DFT results

When the reaction SiH4* + F* → SiH3* + HF* on Si-terminated NbSi2(10-12) is calculated with RPBE//rev-vdW-DF2 (remark: not checked against measurements), the reaction energy at infinite separation of the adsorbed species is 0.71 eV. We ran r²SCAN on the V_Zn-V_O complex in indium gallium zinc oxide (InGaZnO4) (P2/m, no. 10) (no cation disorder, O site with first shell of 2 Ga + 2 Zn at mean distance 1.99 Å, net spin moment 1 μB in charge state +1 and 0 μB in charge state 0) (remark: one charge is never the lowest (negative U); from an extrapolated curve; such barriers missed their lab check, and real ones can be far lower) and found that its electron capture barrier from Marcus theory (initial charge state +1) is 1.22 eV, its classical barrier to hole trapping by the defect in charge state 0, from configuration-coordinate curves is 0.09 eV and its ΔEb for h⁺ capture (Marcus), initial charge state 0 is 0.10 eV.